DFT results

We ran hybrid DFT (HSE06) on TiTa3Nb2Ge3 (R3) and found that its calculated E<sub>g</sub> is 0.00 eV.